Simulation summary

| Compound | Space group | Case | Method | Remark | Result |
|---|---|---|---|---|---|
| CaZrO3 | Pm-3m | on the lattice of CaTiO3 | LDA (VWN) | doubtful | hole conductivity effective mass (directional harmonic mean) 0.566 mₑ |
| Li2TaVO6 | R-3 | on the lattice of Li2TaPO6 | r2SCAN | - | hole conductivity effective mass (directional harmonic mean) 0.625 mₑ |
| Ti2MgP2O10 | P2_1/c | - | PBEsol | - | hole conductivity effective mass (directional harmonic mean) 2.721 mₑ |
| Ag2CO3 | P21/m | -2.4% uniaxial strain along [010] | WC | doubtful | hole conductivity effective mass (directional harmonic mean) 1.189 mₑ |
| GeSi4C5 | I-4m2 | +2.4% uniaxial strain along [110] | PBEsol | doubtful | hole conductivity effective mass (directional harmonic mean) 0.458 mₑ |
| AlInO3 | R-3c | - | PBE | - | hole conductivity effective mass (directional harmonic mean) 1.809 mₑ; G_VRH 70.89 GPa; VRH-averaged elastic modulus E 188.0 GPa; elastic tensor component C11 309.2 GPa; elastic tensor component C12 209.6 GPa |
| ZrS2 | P2_1/c | uniaxial strain ∥ [001]: +1.5%, transverse dimensions constant | PBEsol | - | hole conductivity effective mass (directional harmonic mean) 0.419 mₑ; strain energy E_s 1.232 meV per atom; uniaxial stress σ (positive in tension) 1.498 GPa |
| MoWS2Se2 | Cm | +1.5% (100) biaxial strain, out-of-plane dimension fixed | r2SCAN+D3(BJ) | - | hole conductivity effective mass (directional harmonic mean) 0.729 mₑ; strain energy E_s 6.780 meV per atom; average in-plane stress (tensile positive) 3.811 GPa |